Computed values

We ran r2SCAN+rVV10 on NiCoMnS3 [P21/m] and found that its energy of formation is -0.54 eV/atom.